First-principles data

1. H-capped Si(100)-(2×1) dimer surface, one H per dimer atom, after F substitution of 5.1 H per square nanometre, 1.18 nm² cell: r²SCAN+rVV10 nbb,broken per simulation cell 0.0
2. I in place of one Ta atom 4.6 Å below the Ta(110) surface: rev-vdW-DF2 vertical position of I above the clean surface's outermost atoms -4.60 Å, I offset from the lattice site 0.03 Å, distance between I and the closest Ta atom 2.92 Å, net charge on iodine (Bader partitioning) -0.78 e, maximum displacement of the host atoms 0.11 Å